Computed values

Q: What does DFT (PBEsol) give for orthorhombic BiAsTe in Pnma, no. 62 (constrained to the BiAsSe lattice)?
A: The density of states within about 0.4 eV of the Fermi level is 0.196 states/eV per atom.

Q: What does DFT (PBEsol) give for orthorhombic Co5Al7 in Amm2, no. 38 (sheared by +3% between the [100] and [010] axes)?
A: The density of states within about 0.4 eV of the Fermi level is 0.821 states/eV per atom, the spin polarisation near the Fermi level is -10.46 %, the largest spin moment on one atom is 0.295 μB, the energy relative to the unstrained cell is 3.806 meV/atom and the shear stress is 3.250 GPa.